Computed values

- Ru₂Ni₃Al₅ [Cmmm], (100) face, d_slab = 6.1 Å: r2SCAN+rVV10 WF 4.90 eV
- Pd2Au3CuSn6 [C2/m], (110) surface, 4.1 Å film: DFT-HSE06 WF 4.22 eV
- Ti₃CN₂ [P4/nmm], (100) face, d_slab = 7.5 Å: DFT-HSE06 WF 3.20 eV
- CoNiSn₄ [R-3m], (11-20) face, d_slab = 6.5 Å: DFT-PBEsol WF 4.46 eV
- Hf₄C₂AsS [P-6m2], (11-20) face, d_slab = 8.4 Å: optB88-vdW WF 3.89 eV
- MgRh2Bi4 [R-3m], (10-11) surface, 3.9 Å film: DFT-PBEsol WF 4.22 eV
- zinc-blende BP [F-43m], (110) face, d_slab = 4.8 Å: r2SCAN+rVV10 (remark: doubtful) WF 6.00 eV
- TaNb₂ [I4/mmm], (001) face, d_slab = 19.7 Å: DFT-HSE06 WF 3.58 eV
- Rh₂CuAl₃ [P4/mmm], (110) face, d_slab = 8.3 Å: DFT-r2SCAN WF 4.76 eV
- YScPd2 [P4/mmm], (110) surface, 4.7 Å film: DFT-PBEsol WF 3.21 eV
- BaPtPdIn2 [P4/nmm], (100) surface, 4.7 Å film: DFT-HSE06 WF 2.82 eV
- HfNiSi [R-3m], (10-11) face, d_slab = 10.5 Å: HSE12s WF 4.02 eV
- WRh, slab cut parallel to the (110) plane, ~8 Å thick ({100} of the parent cubic lattice), outermost Rh replaced by Ir: vdW-DF-cx WF 5.05 eV
- Nb₂Cu, slab cut parallel to the (101) plane, around 8 Å in thickness: MGGAC WF 4.22 eV
- YAg₂Al [Fm-3m], (110) face, d_slab = 11.9 Å: HISS WF 3.63 eV
- YScAgCu [F-43m], (110) face, d_slab = 9.7 Å: DFT-r2SCAN WF 3.37 eV